First-principles data

At the r2SCAN+rVV10 level, nickel chromium telluride (Ni2CrTe3) (P21/m) shows a monolayer ionization potential of 4.78 eV, a vacuum potential step across an isolated monolayer of 0.00 eV, a calculated band gap increase from bulk to freestanding monolayer of 0.00 eV, a total magnetic moment per area of an isolated single layer of 6.0 μB per nm² and an exfoliation energy of 24.9 meV/Å².
At the r2SCAN+D4 level, NbWS4 (Pm) shows a monolayer ionization potential of 6.07 eV, a vacuum potential step across an isolated monolayer of 0.00 eV, a calculated band gap increase from bulk to freestanding monolayer of 0.00 eV, a total magnetic moment per area of an isolated single layer of 0 μB per nm² and an exfoliation energy of 21.3 meV/Å².